r2SCAN+D3(BJ) run on C2H4O2SSe (Pc, #7) finished: conduction-band effective mass = 1.01 m_0
r2SCAN run on Hg3Cd5S8 (P3m1, #156) finished: conduction-band effective mass = 0.09 m_0
rMS-RPBEl run on Mg2Zn2TeS3 (Cm) finished: conduction-band effective mass = 0.20 m_0
r2SCAN run on SnGeO4 (Cmmm, #65), ε_biax = -1.2% in the (100) plane finished: conduction-band effective mass = 0.23 m_0
rMGGAC run on rock salt SrO (Fm-3m, #225) finished: conduction-band effective mass = 0.51 m_0; vs measured: electron mass 0.77 m_e (polaron, Hall mobility)
PBEsol run on AlGaB2As4 (Ima2, #46) finished: conduction-band effective mass = 0.20 m_0
GAM run on AlZnAgSe3 (Cm, #8), Cm configuration, 57% heteroatomic pairs finished: conduction-band effective mass = 0.13 m_0
rVV10 run on C3H12GaN (R3m), at 6 GPa (remark: doubtful) finished: conduction-band effective mass = 1.64 m_0